{"formula": "amorphous SiO2 with 4.1 OH per nm²", "case": "reaction [CHO2]* + HfCl4 → Cl* + [CHO2]HfCl3 at a full inhibitor layer of HCOOH (bound by HCOOH + OH* → CHO2* + H2O; 4.1 per nm²), 1.45 nm² cell, gas at 10 Pa", "xc": "transition-state theory on r²SCAN+rVV10", "remark": "not checked against measurements; one patch of a glass that a learned potential made; the slab has a lower form; with estimated vibrations", "−kB d ln k_des/d(1/T) of the gaseous product at 250 °C [eV]": 0.96, "log10(A_des / s⁻¹) for the gaseous product at 250 °C": 18.9, "log10(k_des/s⁻¹) of the gaseous product at 250 °C": 9.7}
{"formula": "OH-terminated amorphous Ta2O5 (4.7 OH nm⁻²)", "case": "reaction [C2H5O]* + MoCl5 → Cl* + [C2H5O]MoCl4 at a full inhibitor layer of ethanol (bound by EtOH + OH* → C2H5O* + H2O; 4.7 per nm²), 1.27 nm² periodic slab, gas held at 10 Pa", "xc": "transition-state theory on optB88-vdW//r²SCAN+rVV10", "remark": "not checked against measurements; in the adsorbed product the ligand only bridges to the surface; one patch of a glass that a learned potential made; the slab has a lower form; with estimated vibrations", "−kB d ln k_des/d(1/T) of the gaseous product at 400 °C [eV]": 1.13, "log10(k_des/s⁻¹) of the gaseous product at 400 °C": 9.9}